crystal  space group  system  functional  remark  result  observed
ZrVCu2Ga4  P4mm  -  r2SCAN  -  average volume per atom 15.2 Å³ per atom  -
RhSbSe4  C2/m  -  PBEsol  doubtful: the gap is so narrow that the bands may be crossed or inverted  computed Eg^dir 0.224 eV  -
Y4P3Bi  Cmmm  -  HSE06  -  density of states within about 0.2 eV of the Fermi energy 0.064 states/eV per atom  -
PdPt2Sb2  R-3m  -1% uniaxial strain along [11-20]  PBEsol  -  density of states within about 0.2 eV of the Fermi energy 0.365 states/eV per atom; elastic strain energy 0.377 meV per atom; axial stress under uniaxial loading (tensile positive) -0.632 GPa  -
Ca2Al2S5 (calcium aluminum sulfide)  P-3m1  in the unit cell of Ca2Al2Se5  rSCAN  -  computed Eg^dir 1.730 eV  -
Nb2VMo intermetallic  P4/mmm  -  PBEsol  -  density of states within about 0.2 eV of the Fermi energy 1.158 states/eV per atom; mean magnitude of the group velocity on the Fermi surface 4.711 10⁵ m/s; modulus of rigidity (Hill average) 44.34 GPa; Young's modulus (Voigt–Reuss–Hill average) 124.2 GPa; single-crystal elastic constant C11 326.0 GPa; single-crystal elastic constant C12 143.7 GPa  -
CoNi intermetallic  Pmma  at p = 20 GPa  LDA  -  density of states within about 0.2 eV of the Fermi energy 1.069 states/eV per atom; mean magnitude of the group velocity on the Fermi surface 2.531 10⁵ m/s; DOS spin polarization near EF -71.00 %; highest spin magnetic moment among all atomic sites 1.549 μ_B  CoNi (Fm-3m) at ambient pressure: ordered moment = 1.8 μB (for Co, neutron diffraction)
SrMoO3  Imma  +0.75% uniaxial strain along [001]  PBEsol  doubtful  density of states within about 0.2 eV of the Fermi energy 0.389 states/eV per atom  -